Calculated properties

| formula | case | theory | remark | common logarithm of k_des in s⁻¹ for the molecularly adsorbed species leaving intact at 150 °C | common logarithm of k_des in s⁻¹ for the molecularly adsorbed species leaving intact at 250 °C | common logarithm of k_des in s⁻¹ for the molecularly adsorbed species leaving intact at 350 °C | common logarithm of k_des in s⁻¹ for the molecularly adsorbed species leaving intact at 450 °C |
|---|---|---|---|---|---|---|---|
| amorphous SiO2 with 4.1 OH/nm² | H2 adsorbed on a full inhibitor layer of benzotriazole (bound by benzotriazole + OH* → C6H4N3* + H2O; 2.1 per nm²), lateral cell area: 1.45 nm² | transition-state theory on ωB97M-V//r2SCAN+rVV10 | r2SCAN+rVV10 missed its lab check on layers' densities and losses; one patch of a glass that a learned potential made; the slab has a lower form | 12.1 | 12.1 | 12.1 | 12.1 |